Simulation summary

1. rhombohedral TlK₂AsCl₆ [R3]: rev-vdW-DF2 theoretical VBM–CBM gap 2.28 eV
2. rhombohedral AlGaB₃N₅ [R3m], 10 GPa: DD-r2SCANH+SOC theoretical minimum vertical band gap 5.624 eV